Within LC-ωPBE, a Si dangling orbital (•Si≡Ge2Si) in the near-interface region of HfO$_{2}$/SiO$_{2}$ on (001)-oriented Si$_{0.75}$Ge$_{0.25}$ strained to the Si lattice (0.6 Å into the Si0.75Ge0.25 from interface 4, the lower (001) face of Si0.75Ge0.25 against SiO2, total charge 0, reaction: Si• + H2 → Si-H + H) (remark: one path at one site in one model; the released atom ends up bonded, not free; an end point may not be fully relaxed; more than one step, with one saddle converged; the same calculation in HSE06 missed its lab check) is found to have a forward energy barrier of 1.03 eV.
Within a mean-field microkinetic model on r2SCAN+rVV10//rev-vdW-DF2 (worse than guessing on published processes), thermal ALD of Ru on Ru(0001) from Ru(Me-amd)2(CO)2, then AlH3(N(CH3)3) (doses: 10 Pa for 2 s then 100 Pa for 10 s, with 5 s purges, Me-amd: N,N'-dimethylacetamidinate) (remark: this model missed its lab check; the model has no sink for the precursor's carbon, so any that stays limits growth; the cycles deposit an excess of the co-reactant's metal, with solid AlN favoured; the co-reactant alone keeps depositing its own metal) is found to have a net Ru loading per cycle at T = 200 °C of 0.00 atoms/nm² and a net Ru loading per cycle at T = 300 °C of 0.086 atoms/nm².
An S atom (in C2H5S; bonded to C, and to 2 In of the surface) of reacted EtSH (split into C2H5S (on In) and H (on O)) on pristine bixbyite-type In$_{2}$O$_{3}$(111) (coverage 0.56 per nm²) was studied in r2SCAN ΔSCF on r2SCAN+rVV10 geometries (remark: not checked against measurements; other products may be lower), where its S 2p3/2 core-level shift relative to S bonded to H and C in gas-phase ethanethiol equals -2.14 eV, its initial-state part of the S 2p3/2 shift (relative to S bonded to H and C in gaseous EtSH) equals 0.27 eV and its final-state (screening) part of the S 2p3/2 shift (relative to S bonded to H and C in gaseous EtSH) equals -2.41 eV.
Within r2SCAN on HSE06 geometries, N on O's site next to N on O's site in InGaZnO4 (space group P2/m) (Ga and Zn ordered in rows, charge +3, spin 1/2, on the O site with 2 Ga and 2 Zn at a mean 1.99 Å and the O site with 1 Ga and 3 In at a mean 2.15 Å, about Cs symmetry, nucleus: O with 2 Ga at 1.83 to 1.89 Å and 2 Zn at 2.12 to 2.13 Å, 4.02 Å from the atom with the most spin) is found to have a nuclear quadrupole coupling constant of ¹⁷O of -2.66 MHz and a Voronoi atomic spin population ρ of 0.017 electrons.
Within scalar-relativistic LDA, an isolated pair of neutral H and Cd atoms (lowest electronic state found, head-on collision, by centre-of-mass energy) (remark: not checked against measurements) is found to have a turning-point distance for a collision energy of 1 eV of 1.268 Å, a turning-point distance for a collision energy of 3 eV of 1.149 Å, a turning-point distance for a collision energy of 10 eV of 0.949 Å, a turning-point distance for a collision energy of 30 eV of 0.735 Å, a turning-point distance for a collision energy of 100 eV of 0.517 Å and a turning-point distance for a collision energy of 300 eV of 0.350 Å.
Within PBEsol ΔSCF on r2SCAN+rVV10 geometries, an F atom (bonded to Si of the surface) of reacted WF6 (split into CH3F5W (with CH3 from the slab, with no bond to the surface) and F (on Si)) on α-cristobalite SiO2(101) with 4.9 Si-CH3 per nm² (coverage 0.61 per nm²) (remark: not checked against measurements; other products may be lower) is found to have a F 1s binding energy minus that of F bonded to W in gaseous WF$_{6}$ of -1.74 eV.
interstitial O at the coincidence interface of Al3Sc(111) with two sheets of graphene (most stable interstitial site, one solute atom per 0.87 nm², matched at 3:16 surface cells, rotated by 30°, graphene strained by 1.8% and 1.8%) was studied in r2SCAN+rVV10 (remark: not checked against measurements; an idealized interface, with no sites tried inside the graphene), where its energy of the segregated solute minus that of the solute at an interstitial site in bulk Al$_{3}$Sc equals -1.64 eV.
Nb on Al's site in Nb3Al (space group Pm-3n) was studied in RPBE + defect scattering theory (remark: not checked against measurements; the lattice has imaginary phonons in one or more functionals), where its dρ_0/dc (c → 0) equals 17.2 μΩ cm per at.%.